Simulation summary

formula	system	functional	remark	Hf 4f7/2 CLS relative to the substrate component [eV]
amine-functionalized monoclinic HfO₂(001) bearing 3.8 bridging NH₂ and 3.8 bridging OH groups per square nanometer	surface Hf atom (bonded to 6 O, and to O of the adsorbate; 1.6 Å below the adsorbate-free surface's top heavy atom) beside reacted CoCp(CO)2 (turned into C7H7CoNO2 (with NH2 from the slab, on Hf)), at a coverage of 0.95/nm²	HSE06 ΔSCF on r²SCAN+rVV10 geometries	its lab check passed, but had no case like this; the surface is metastable, as it has a lower form; other products may be lower; less sure, as electrons probably drifted into a level that the hole pulls down; less sure for a transition metal in a compound	0.06